DFT results

Compound & Symmetry & Functional & Remark & Energy of formation [eV per atom] \\
\hline
C$_{10}$H$_{10}$Cl$_{2}$N$_{2}$Pd & C2/m, No. 12 & rev-vdW-DF2 & doubtful: it includes the strain energy of another functional's geometry & -0.12 \\
YTaGe & P4/nmm & r2SCAN+SOC & doubtful: it includes the strain energy of another functional's geometry & -0.68 \\
AgTa$_{2}$Te$_{4}$ & P3m1, No. 156 & rev-vdW-DF2 & - & -0.20 \\
AuNaO$_{2}$ & Cmcm, No. 63 & optB86b-vdW & doubtful: it includes the strain energy of another functional's geometry & -0.88 \\
Nb5W & P4/mmm & MACE-MPA-0 (machine-learned potential) & - & 0.00 \\
Ti$_{6}$N$_{6}$TeS$_{2}$ & P-31m, No. 162 & PET-MAD-S 1.6 (machine-learned potential) & - & -1.50 \\
Sn$_{9}$Si$_{2}$C & P3m1, No. 156 & MS-PBEl & - & 0.40 \\
ZrGe$_{2}$ & P6$_{2}$22, No. 180 & HSE06 hybrid DFT & - & -0.56 \\
B$_{2}$PSb & P3m1, No. 156 & r2SCAN-L & doubtful: it includes the strain energy of another functional's geometry & 0.11 \\
Nb$_{3}$TiSi$_{2}$Sn$_{2}$ & P3m1, No. 156 & PET-OMAD-S (machine-learned potential) & - & -0.31 \\
Zn$_{6}$Te$_{5}$Se & C2/m, No. 12 & BLYP & doubtful: it includes the strain energy of another functional's geometry & -0.15 \\
C$_{6}$F$_{4}$Br$_{2}$ & P2$_{1}$/c, No. 14 & rVV10 & - & -0.64 \\